Simulation summary

| compound | space group | case | functional | result |
|---|---|---|---|---|
| Ru₃Rh₂ | P2₁/m, #11 | - | DFT-r2SCAN | bulk modulus 310 GPa |
| Ba₁₆Co₁₅GaO₄₈ | P1̄, #2 | - | r2SCAN+U | mean atomic volume 13.4 Å3/atom |
| ReOs | P6̄m2, #187 | compare: elements | DFT-PBEsol | V_0 (PBEsol) 14.19 Å3/atom; E_f (PBEsol) -0.085 eV per atom |
| sudburyite (PdSb) | P6₃/mmc, #194 | - | r2SCAN with the RPA's correction | mean formation energy of a set of vacancies (RPA-corrected) 1.14 eV |